First-principles data

a freestanding (101)-oriented HfO2 thin film 8 cation layers thick, cut from the ferroelectric orthorhombic Pca2_1 phase (polar axis [001], O → N on the + face and O → F on the − face, 1 each per 36 Å²) was studied in r2SCAN+rVV10 (remark: not checked against measurements), where its mean cation Bader charge in cation layer 7 (counted from the polarization's positive face) equals 2.66 e and its mean cation Bader charge in cation layer 8 (counted from the polarization's positive face) equals 2.62 e.

Within r2SCAN+rVV10, a freestanding (011)-oriented Hf0.5Zr0.5O2 thin film 8 cation layers thick, cut from the ferroelectric orthorhombic Pca2_1 phase (polarization along the c axis, alternating Hf/Zr layers, per 37 Å² surface cell: 1 adsorbed H2O per side, 1 H⁺ moved from the positive to the negative side) (remark: not checked against measurements) is found to have a mean cation Bader charge in cation layer 7 (counted from the polarization's positive face) of 2.68 e and a mean cation Bader charge in cation layer 8 (counted from the polarization's positive face) of 2.64 e.